First-principles data

crystal & symmetry & method & result \\
\hline
lithium ammonium monofluorophosphate (NH$_4$LiPO$_3$F) & P2$_1$/c, monoclinic & r²SCAN+rVV10 & electron band mass 0.53 mₑ \\
Heusler Rh$_2$MnGe & - & r2SCAN & Fermi-level DOS projected onto Rh 4d orbitals (per eV per Rh atom) 0.30; Fermi-level DOS projected onto Mn 3d orbitals (per eV per Mn atom) 0.10; Fermi-level DOS projected onto Ge 4s orbitals (per eV per Ge atom) 0.025; Fermi-level DOS projected onto Ge 4p orbitals (per eV per Ge atom) 0.24 \\
Ta6Mo3Fe & P21/m & r2SCAN & magnitude of the spin contribution to the iron magnetic moment in the presence of SOC 1.80 Bohr magnetons \\
V$_2$Mn$_2$Ga & I4mm, tetragonal & r2SCAN & average Bader charge of V 0.59 e; average Bader charge of Mn -0.29 e; average Bader charge of Ga -0.61 e \\
La$_3$AuGeSe$_7$ & P6$_3$, hexagonal & r²SCAN+rVV10 & single-crystal elastic constant C11 101 GPa; single-crystal elastic constant C12 35.2 GPa; single-crystal elastic constant C13 41.0 GPa; single-crystal elastic constant C33 99.0 GPa; single-crystal elastic constant C44 29.7 GPa \\
Pt$_6$Zn$_5$Ga & Immm, orthorhombic & r2SCAN & electronic density of states at the Fermi level N(E$_F$) 0.18 per eV per atom \\
BaMnGa3 & Pm-3m & r2SCAN & C$_{abs}$/V of a small sphere in water (400–700 nm) 11 μm²/μm³; C$_{abs}$/V of a small sphere in water (700–1350 nm) 4.7 μm²/μm³ \\
CoPt6Ga & P4/mmm & r2SCAN & mean atomic volume 14.7 Å3/atom \\